DFT results

- Si(100)-(2×1), with one F on each dimer atom, etch step Cl(g) → Cl (on its neighbour Si), with none of the surface's bonds parted (the first reaction of Cl• near the Si-Si back bond of (*Si)2SiF2; once the site has reacted with 1 F2), 1.18 nm² cell: r2SCAN+rVV10 (remark: its electronic state is in doubt; the etchant has already bound at the start; the saddle may be that of another motion) Si-Cl distance at the transition state (a bond that the reaction forms) 2.57 Å, lower bound on the transition state's imaginary frequency 141 cm-1
- alpha-cristobalite SiO₂ (101) surface bearing 4.9 F per square nanometre, etch step (*O)SiF3 + Cl(g) → *O• + SiClF3(g) (Cl• breaking the last Si-O back bond, from the Si side; once the site has reacted with 2 HF), 1.63 nm² surface cell: r2SCAN+rVV10 Si-Cl distance at the transition state (a bond that the reaction forms) 2.07 Å, Si-O distance at the transition state (a bond that the reaction breaks) 2.04 Å, lower bound on the transition state's imaginary frequency 257 cm-1